Computed values

Ru7Co (Pmmm), (001) in-plane biaxial strain of +2.4%, no out-of-plane cell relaxation
functional: GGA-PBE
DOS within ~0.2 eV of EF: 1.285 states/eV per atom
spin polarisation near the Fermi level: -8.53 %
highest spin magnetic moment among all atomic sites: 1.313 μB
strain energy: 30.55 meV/atom
mean biaxial stress (tension positive): 14.64 GPa